| Crystal | Symmetry | Functional | ΔEf [eV/atom] |
|---|---|---|---|
| Au1 K1 O1 | I4/mmm, tetragonal | PBEsol | -0.85 |